{"compound": "Sb2O3", "space_group": "Fd-3m", "system": "+0.5% biaxial strain in the (001) plane", "experiment": "unstrained Sb2O3 (senarmontite, Fd-3m): density = 5.583 g/cm³ (X-ray density)", "method": "r2SCAN+D3(BJ)", "density [g/cm³]": 5.688, "mean distance to the nearest neighbour [Å]": 1.987, "shortest distance from Sb to its first shell of neighbours [Å]": 1.987, "longest distance from Sb to its first shell of neighbours [Å]": 1.988, "strain normal to the (001) plane [%]": -0.295}
{"compound": "Ba2 Mo1 O6 Zn1", "space_group": "Fm3̄m", "experiment": "a = 8.103 Å", "method": "DFT-PBE", "density [g/cm³]": 6.386, "mean distance to the nearest neighbour [Å]": 2.156, "lattice constant a [Å]": 8.210, "mean distance from the Mo site to its 6 nearest neighbours [Å]": 1.942}
{"compound": "smithsonite (ZnCO3)", "space_group": "R-3c", "experiment": "density = 4.35 g/cm³ (smithsonite, mean specific gravity of gem material), a = 4.653 Å (smithsonite)", "method": "DFT-r2SCAN", "density [g/cm³]": 4.440, "mean distance to the nearest neighbour [Å]": 1.454, "lattice constant a [Å]": 4.661}
{"compound": "Mo1 Nb1 S2 Se2", "space_group": "P6̄m2", "method": "r2SCAN+D3(BJ)", "density [g/cm³]": 5.725, "mean distance to the nearest neighbour [Å]": 2.497, "lattice constant a [Å]": 3.318, "lattice constant c [Å]": 12.50, "mean distance from the Mo site to its 6 nearest neighbours [Å]": 2.528}